At the r2SCAN level, Li₂NiSc₂S₅ (lithium nickel scandium sulfide) (R-3m, No. 166) shows an incompressibility of 40 GPa.
At the r2SCAN level, BaIrTe3 (C2/c) shows a V/N of 34.2 Å^3/atom.
According to r2SCAN+rVV10, a (0001)-oriented surface of Rb₂HfW₃O₁₂ (rubidium hafnium tungsten oxide) (R-3m, No. 166) has a specific surface energy of 1.39 J m-2.
According to PBEsol, Cu6Co2Al5Se12 (P-4m2) has a shear modulus G of 28 GPa and an elastic modulus of 75 GPa.
At the r2SCAN level, FeAgAl2 (Fm-3m) shows a V/N of 14.2 Å^3/atom.
According to r2SCAN, Cr₂Nb₃N₆ (chromium niobium nitride) (P6₃/mcm, No. 193) has an incompressibility of 234 GPa.
At the r2SCAN+rVV10 level, Hf₃P₄ (hafnium phosphide) (P4/nmm, No. 129) shows a V/N of 17.3 Å^3/atom.
According to r2SCAN, a (010)-oriented surface of MoB₂O₆ (Pmn2₁, No. 31) (remark: perhaps lowered by a distortion) has a specific surface energy of 0.25 J m-2.
At the r2SCAN level, Nb₂Na₂Sb₂O (I4/mmm, No. 139) shows a formation enthalpy of -0.94 eV per atom.
At the HSE06 level, Ba4CaGd3Y4O15 (Pm) shows a computed minimum vertical gap between the valence and conduction bands of 2.59 eV.
According to r2SCAN, V₂Hf₆Sr₄Ba₃Sb₂O₁₇ (I4/mmm, No. 139) has a total magnetic moment per atom of 0.00 μ_B/atom.
According to r2SCAN+U, La₂CuMnO₆ (lanthanum copper manganese oxide) (P-1, No. 2) has a computed minimum vertical gap between the valence and conduction bands of 1.30 eV.
At the r2SCAN level, NiGa2ZrN4 (P31m) shows a V/N of 11.7 Å^3/atom.
According to r2SCAN+rVV10, NbCrP3 (Cmc21) has a density of 5.37 g/cm^3, an energy relative to competing phases of 103 meV/atom, an E_coh per atom of 4.85 eV per atom and a density of states at the Fermi level of 0.29 per eV per atom.
At the r2SCAN+U level, Mn3TeO6 (R3) shows a formation enthalpy of -1.77 eV per atom.
According to r2SCAN, MoMnC (molybdenum manganese carbide) (Fdd2, No. 43) has a formation enthalpy of -0.09 eV per atom.
At the r2SCAN level, MnAl₅ intermetallic (P-62m, No. 189) shows a density of 3.53 g/cm^3, an energy relative to competing phases of 62 meV/atom, an E_coh per atom of 3.62 eV per atom and a density of states at the Fermi level of 0.41 per eV per atom.
According to r2SCAN+rVV10, Pt₃CTe (Pm, No. 6) has a computed electronic band gap of 0.00 eV.
According to r2SCAN, Fe₃AlIr₂O₉ (iron aluminum iridium oxide) (P6₃/mcm, No. 193) has a shear modulus G of 76 GPa and an elastic modulus of 204 GPa.
At the r2SCAN level, ZnScNb₂N₅ (zinc scandium niobium nitride) (Cm, No. 8) shows a total magnetic moment per atom of 0.00 μ_B/atom.
According to r2SCAN, Ir₄Ge₃ (iridium germanide) (P2₁/m, No. 11) has a formation enthalpy of -0.24 eV per atom.
At the r2SCAN level, Sc2ZrRu (P4/mmm) shows a total magnetic moment per atom of 0.00 μ_B/atom.
At the r2SCAN+rVV10 level, TlB3O5 (P212121) shows an incompressibility of 34 GPa.
According to r2SCAN+rVV10, Nb₃MnP₄ (niobium manganese phosphide) (Pnnm, No. 58) has a V/N of 15.8 Å^3/atom.